Nb-for-Li substitution at a (11-20)-plane 180° domain wall in the R3c phase of LiNbO3, the Y wall, charge +4, defect at (0.25, 0.25, 0.25) of the non-polar parent's rhombohedral cell, one defect per 82 Å² of wall by LDA on r²SCAN+rVV10 geometries (remark: not checked against measurements; uncorrected for its images' field, which can attract the wall) => size of its energy difference between the two domains 0.005 eV
gas-phase dissociative ionization e⁻ + SiH(NMe2)3 → SiH(NMe2)2 + NMe2⁺ + 2 e⁻ by r²SCAN-D4//ωB97X-D3(BJ) (remark: not checked against measurements; a ground state's spin is unsure; the ion is taken intact, though it has a lower isomer) => thermochemical threshold energy at 0 K 12.35 eV
HCOOH on a β-Si3N4(0001) substrate with OH and NH areal densities of 6.0 and 6.0 nm⁻², respectively, coverage 0.67 per nm², intact by HSE06-D3//r²SCAN+rVV10 (remark: not checked against measurements; the surface is metastable, as it has a lower form) => adsorption energy (negative if bound) -0.71 eV
a 4-layer stack of WS2 in AbA BcB CaC BcB stacking, sites lettered from the bottom, anions in capitals by r²SCAN+rVV10 (remark: not checked against measurements) => valence band maximum relative to the vacuum above (at Γ) -5.325 eV, share of the valence band maximum on layer 1 from the bottom 6 %, share of the valence band maximum on layer 2 from the bottom 35 %, share of the valence band maximum on layer 3 from the bottom 47 %, share of the valence band maximum on layer 4 from the bottom 12 %, conduction band minimum relative to the vacuum above (at K) -4.043 eV
a-InGaZnO4 (6.9 OH/nm²), Si atom (in C3H9Si; bonded to 3 C, and to O of the surface) of reacted SiMe3Cl (split into C3H9Si (on O) and Cl (on In)), coverage 0.86 per nm² by r²SCAN ΔSCF on r²SCAN+rVV10 geometries (remark: its lab check passed, but had no case like this; one small patch, and a learned potential made the glass; the surface is metastable, as it has a lower form; other products may be lower) => core-level Si 2p3/2 binding energy (from the vacuum level of the adsorbate-free surface, calibrated to one measured line) 106.14 eV
amorphous 2:1:3 indium-gallium-zinc oxide, O vacancy (charge +1; the missing O was bonded to 1 In, 1 Ga and 1 Zn; nearest metals Ga at 2.0 Å, Zn at 2.2 Å, In at 2.3 Å, In at 2.9 Å and Zn at 3.2 Å) by LAK on r²SCAN geometries (remark: not checked against measurements; a learned potential made the glass; this form is never the stable one in HSE06) => standard deviation of the whole ESR pattern from In, Ga and H hyperfine splittings 68.4 mT, standard deviation of the whole ESR pattern from In, Ga and H hyperfine splittings (without the nucleus that adds most) 18.1 mT, participation ratio of the spin (as a share of a cell of about 160 atoms) 0.050
SiH2Br2(a) → SiHBr2(a) + H(a) on the Si-terminated (10-12) face of NbSi2 by r²SCAN+rVV10//rev-vdW-DF2 (remark: not checked against measurements) => reaction energy (each species adsorbed separately) -0.43 eV
unsupported (101) nanosheet comprising 5 cationic layers of t-Hf0.5Zr0.5O2 (P42/nmc), indexed on a 3.6 × 3.6 × 5.2 Å cell, Hf and Zr in alternate planes, with 2 H2O taken up on each face per 45 Å² cell by r²SCAN+rVV10 (remark: not checked against measurements; it may have no barrier to the lower form; sensitive to the arrangement of H; only metastable) => mean cation Bader charge in cation layer 1 (counted from the face with the higher vacuum level) 2.66 e, mean cation Bader charge in cation layer 2 (counted from the face with the higher vacuum level) 2.68 e, mean cation Bader charge in cation layer 3 (counted from the face with the higher vacuum level) 2.68 e, mean cation Bader charge in cation layer 4 (counted from the face with the higher vacuum level) 2.68 e, mean cation Bader charge in cation layer 5 (counted from the face with the higher vacuum level) 2.67 e